SrMgGe (space group Pnma), (001) surface, 4.2 Å film by hybrid DFT (HSE06) → theoretical smallest valence-to-conduction band gap at the same k-point 0.666 eV
CuSnBiSe3 (space group P21/m), (001) surface, 8.8 Å film by DFT (r2SCAN) → theoretical smallest valence-to-conduction band gap at the same k-point 1.067 eV
triclinic Pd1 S6 Ti2 (space group P-1), sheet, 1 layer by HSE12 → theoretical smallest valence-to-conduction band gap at the same k-point 1.641 eV
monoclinic Ca1 O5 Se2 (space group C2/c), (001) surface, 13.4 Å film by HISS → theoretical smallest valence-to-conduction band gap at the same k-point 5.643 eV
CoAsS (space group Pca21) by PBEsol+U → theoretical smallest valence-to-conduction band gap at the same k-point 1.219 eV
trigonal O6 Po1 Pt1 Sr1 (space group P312) by DFT (r2SCAN) → theoretical smallest valence-to-conduction band gap at the same k-point 1.682 eV
tetragonal Br1 H4 P1 (space group P4/nmm), sheet, 2 layers by rev-vdW-DF2 → theoretical smallest valence-to-conduction band gap at the same k-point 3.410 eV
monoclinic ordered In<sub>1.5</sub>Al<sub>0.5</sub>NAs (space group Cm), (010) surface, 3.6 Å film by r2SCAN+rVV10 → theoretical smallest valence-to-conduction band gap at the same k-point 1.965 eV
rhombohedral ordered CdS<sub>0.4</sub>Se<sub>0.6</sub> (space group R3m), (11-20) surface, 6.3 Å film by vdW-DF3-opt2 → theoretical smallest valence-to-conduction band gap at the same k-point 1.401 eV
orthorhombic Co2 Nb1 Sb2 Sc1 (space group Pmn2<sub>1</sub>) by GW (G₀W₀@r2SCAN) → theoretical smallest valence-to-conduction band gap at the same k-point 1.350 eV
Na2HfI6 (space group R-3), sheet, 2 layers by r2SCAN+D3(BJ) → theoretical smallest valence-to-conduction band gap at the same k-point 2.803 eV
orthorhombic Be1 S2 Zn1 (space group Pna2<sub>1</sub>), (100) surface, 15.5 Å film by hybrid DFT (HSE06) → theoretical smallest valence-to-conduction band gap at the same k-point 4.325 eV